DFT results

* Mn2BiSb3 (space group Fmm2): r2SCAN meta-GGA ρ_calc 8.341 g/cm3, ⟨dNN⟩ 2.931 Å, cell length a 5.750 Å, lattice parameter b 9.847 Å, c 9.622 Å, average distance from the Mn site to its 10 nearest neighbors 2.950 Å
* orthorhombic LiCN (space group Pnma), +3.6% shear deformation between [001] and [010]: HSE06 hybrid DFT calculated Eg^dir 7.398 eV, strain energy per atom 0.247 meV atom⁻¹, shearing stress 0.130 GPa
* tetragonal intermetallic LuYMg₆ (space group P4/mmm), same cell size and shape as LuYIn₆: LDA (VWN) (remark: doubtful) DOS within ~0.2 eV of EF 0.891 states/eV per atom
* tetragonal manganese aluminum indium nitride Mn₂AlInN (space group P4/mmm): HSE06 hybrid DFT calculated electronic band gap 0.00 eV
* rhombohedral magnesium bismuth telluride MgBi₂Te₄ (space group R3̄m): PET-MAD-S 1.6+D3(BJ) (machine-learned potential) lowest zone-centre optic mode frequency (negative when imaginary) 29.14 1/cm
* trigonal silver aluminum gallium sulfide Ag₃AlGa₂S₆ (space group P31c), uniaxially strained by +0.8% along [112̄0]: SG4 (remark: doubtful) electron effective mass 0.35 mₑ
* tetragonal barium lanthanum titanium oxide BaLaTi₂O₆ (space group P4/mmm): SevenNet-l3i5 (machine-learned potential) ΔHf -3.19 eV atom⁻¹
* tetragonal silver copper aluminum sulfide AgCuAl₂S₄ (space group I4̄2m): HSE06 hybrid DFT V/N 19.9 Å³/atom
* tetragonal PbCuSeF (space group P4/nmm): GGA-PBEsol V/N 17.8 Å³/atom
* trigonal intermetallic Li₇Ag₂ (space group P3̄1m): r2SCAN meta-GGA DOS within ~0.2 eV of EF 0.341 states/eV per atom
* tetragonal intermetallic NbW₂Al (space group I4₁/amd): GGA-PBEsol ΔHf 0.13 eV atom⁻¹
* hexagonal cobalt tungsten phosphide CoWP₂ (space group P6₃/mmc): HSE06 hybrid DFT ΔHf -0.48 eV atom⁻¹